Simulation summary

DFT (PBE) gives B2 HfCo a Hf spin moment of 0.05 μB and a Co spin moment of 1.06 μB.
BEEF-vdW gives cubic Laves phase HfZn<sub>2</sub> a Hf spin moment of 0.42 μB.
LAK gives C15 HfCo<sub>2</sub> (Fd-3m, No. 227) a Hf spin moment of 0.42 μB and a Co spin moment of 1.66 μB.
r2SCAN+D4 predicts that MgZn2-type HfMn<sub>2</sub> has a Hf spin moment of 0.22 μB and a Mn spin moment of 3.15 μB.